Simulation summary

According to r²SCAN, TiCoRuSi (space group F-43m) has a wavelength of the reflectance dip of 600 nm and a reflectance at the local minimum of the reflection spectrum of 43 %.

At the r²SCAN level, MoMn2Co (space group #225) shows an Im ε_inter at ħω = 3 eV of 32 and an Im ε_inter at ħω = 5 eV of 9.8.

At the r²SCAN level, NiRh4 (space group Immm) shows a bandwidth of hyperbolic dispersion of 0.00 eV and a mean imaginary dielectric constant ε₂ due to interband transitions at wavelengths of 800 to 2500 nm of 101.

At the r²SCAN+rVV10 level, anti-PbO-type CoSe shows an Im ε_inter at ħω = 0.5 eV of 32, an Im ε_inter at ħω = 0.75 eV of 16, an Im ε_inter at ħω = 1 eV of 10, an Im ε_inter at ħω = 1.25 eV of 16, an Im ε_inter at ħω = 1.5 eV of 17 and an Im ε_inter at ħω = 2 eV of 10.

At the r²SCAN+U level, Fe2TiO5 (space group #15) shows a valence-band hole effective mass at an angle of 14° to c of 1.2 m_e, an effective hole mass parallel to b of 4.0 m_e and a hole mass 14° off the bc-plane normal of 6.8 m_e.

According to r²SCAN+rVV10, Cs2Ho2PuS6 (space group C2/m) (remark: 4f levels left out) has an E_hull of 6 meV/atom, a crystal density of 5.09 g/cc and a M_tot (excl. 4f) of 0.00 μB per formula unit.

At the r²SCAN level, Y13Mg2 (space group #2) shows an yttrium 4d density of states at the Fermi energy per eV per yttrium atom of 0.78.

At the HSE06 level, Li2AcInS4 (space group #121) shows a computed bandgap of 3.46 eV.

At the r²SCAN+rVV10 level, La6Bi3SbTe2 (space group #12) shows a La 5d orbital occupancy per atom of 2.0, a La 4f orbital occupancy per atom of 0.2, an occupied La 4f band centre relative to EF of -1.89 eV, a Bi 6s orbital occupancy per atom of 1.6, an occupied Bi 6s band centre relative to EF of -10.79 eV and a Bi 6p orbital occupancy per atom of 3.7.

According to r²SCAN, NiRhSn2 (space group #164) has a Sn 5p orbital occupancy per atom of 2.5 and an occupied Sn 5p band centre relative to EF of -3.29 eV.

According to r²SCAN+rVV10, C18H16N4O (space group #15) has an energy separation ΔE to the next valence band of 0.00 eV.

At the r²SCAN level, SmCo3Ga2 (space group #191) shows a DOS at the Fermi level of 0.60 per eV per atom.

At the HSE06 level, Li4FePdO6 (space group #5) shows a maximum absolute local magnetic moment on Fe (atomic-sphere integration) of 3.37 μB and a maximum absolute local magnetic moment on O (atomic-sphere integration) of 0.11 μB.

According to r²SCAN, Zr2PtCu (space group Amm2) has a rigidity modulus of 37.9 GPa, a Young's modulus E of 105 GPa, a Poisson coefficient of 0.38, a crystal density of 9.93 g/cc, a K of 149 GPa and a universal elastic anisotropy index of 5.7.

According to r²SCAN, ordered Ga0.375Al0.625 (space group #69) has a bare Drude plasma energy of 12.08 eV, a lowest of the three principal unscreened plasma energies of 11.90 eV, an energy of the lowest-lying plasmon of 14.94 eV, a quasi-static Q_LSPR (−ε1/ε2) at 633 nm of 2.5, a solar absorptance αs (opaque) of 8 % and a daylight transmission at 10 nm thickness of 7 %.

According to r²SCAN+U, NiSnTeO6 (space group #163) has a mean atoms-in-molecules (AIM) charge on Ni of 1.36 e, a mean atoms-in-molecules (AIM) charge on Sn of 2.65 e, a mean atoms-in-molecules (AIM) charge on Te of 3.47 e and a mean atoms-in-molecules (AIM) charge on O of -1.25 e.

According to r²SCAN, BaRh2Cu (space group #166) (remark: metallic, and in good metals electrons carry most of the heat) has a κel at 300 K from the Wiedemann–Franz relation of 13 W m⁻¹ K⁻¹, a bulk/shear modulus ratio of 2.53, a longitudinal sound velocity vL of 4.10 km s⁻¹, a transverse wave speed cT of 2.08 km s⁻¹, an average speed of sound of 2.33 km s⁻¹, a Debye temperature of 245 K and a minimum lattice thermal conductivity κ_min of 0.57 W m⁻¹ K⁻¹.

According to r²SCAN, Ca2RhVO6 (space group #14) has an electron band mass of 0.64 m_e.

At the r²SCAN level, BaCaGaF7 (space group P2/c) shows a F 2p orbital occupancy per atom of 5.7 and a centroid of the occupied F 2p PDOS (E_VBM = 0) of -1.59 eV.

According to r²SCAN+rVV10, Ir(SO4)2 (space group #12) has an Ir 5d orbital occupancy per atom of 6.8, a centroid of the occupied Ir 5d PDOS (E_VBM = 0) of -3.31 eV, a S 3p orbital occupancy per atom of 1.3, a centroid of the occupied S 3p PDOS (E_VBM = 0) of -7.51 eV, an O 2p orbital occupancy per atom of 4.7 and a centroid of the occupied O 2p PDOS (E_VBM = 0) of -4.47 eV.

According to r²SCAN, V3GaC (space group #63) has a vanadium 3d density of states at the Fermi energy per eV per vanadium atom of 0.82, a gallium 4s density of states at the Fermi energy per eV per gallium atom of 0.011, a gallium 4p density of states at the Fermi energy per eV per gallium atom of 0.10 and a carbon 2p density of states at the Fermi energy per eV per carbon atom of 0.042.

At the r²SCAN level, Sc4Ni3Ir (space group #47) shows a worst-axis ρ0λ of 11.4 ×10⁻¹⁶ Ω m².

At the r²SCAN level, Ca3VN3 (space group Cmcm) shows a zz component of the V electric-field-gradient tensor in its principal axis system of 13.4 ×10²¹ V/m², an electric field gradient asymmetry η at the vanadium nucleus of 0.61, an absolute value of the nuclear quadrupole coupling constant of vanadium of 16.9 MHz and a highest V NQR frequency of 3.47 MHz.

According to r²SCAN, PdInBi (space group F-43m) has a volume per atom of 24.1 Å3/atom.

According to r²SCAN shifted to the HSE06 gap, Na3AcPu2S6 (space group #12) has an index of refraction at 589 nm for light polarized perpendicular to the ab-plane of 2.09, a 589 nm refractive index along an indicatrix axis inclined at 27° to b of 2.29 and a refractive index at 589 nm in a direction 27° from the a axis of 2.32.

At the r²SCAN level, Y3PdPt2Sn3 (space group #189) shows an Im ε_inter at ħω = 3 eV of 17 and an Im ε_inter at ħω = 5 eV of 7.8.

At the r²SCAN+U+rVV10 level, LiMnH4P4O14 (space group #2) shows a molecular-field ordering temperature of 6.7 K, a paramagnetic Curie–Weiss temperature of -6.5 K, a magnon bandwidth W of 0.87 meV, a spin-wave velocity along the fastest direction of 0.69 km s⁻¹ and a minimum magnon velocity v_min of 0.01 km s⁻¹.

At the r²SCAN level, ordered CaGa2.5Al1.5 (space group #115) shows a 400–700 nm absorption cross section per volume of a sphere in water in the small-particle limit of 8.5 μm²/μm³ and a 700–1350 nm absorption cross section per volume of a sphere in water in the small-particle limit of 4.3 μm²/μm³.

At the r²SCAN level, Sc4Ni2CuGa (space group #166) shows an absolute value of the nuclear quadrupole coupling constant of copper of 0.462 MHz, a highest Cu NQR frequency of 0.231 MHz, a zz component of the Ga electric-field-gradient tensor in its principal axis system of -0.86 ×10²¹ V/m², an electric field gradient asymmetry η at the gallium nucleus of 0.00, an absolute value of the nuclear quadrupole coupling constant of gallium of 3.57 MHz and a highest Ga NQR frequency of 1.79 MHz.

At the r²SCAN+rVV10 level, Dy(IO3)3·2H2O (space group #2) shows a bulk/shear modulus ratio of 1.60, a longitudinal sound velocity vL of 3.45 km s⁻¹, a transverse wave speed cT of 2.02 km s⁻¹, an average speed of sound of 2.23 km s⁻¹, a Debye temperature of 289 K and a minimum lattice thermal conductivity κ_min of 0.78 W m⁻¹ K⁻¹.

At the r²SCAN level, AgIn5Ga (space group #15) shows a volume per atom of 24.0 Å3/atom.

According to r²SCAN, Ca2Pd4InSi3 (space group #115) has a shortest Pd–Si bond length of 2.36 angstrom, a shortest Pd–In bond length of 2.64 angstrom and a shortest Ca–Pd bond length of 3.18 angstrom.